HfZr2Al (space group I4/mmm) | r²SCAN+SOC | DOS near E<sub>F</sub> (about ±0.2 eV): 0.774 states/eV per atom | average band velocity magnitude at E<sub>F</sub>: 3.399 10⁵ m/s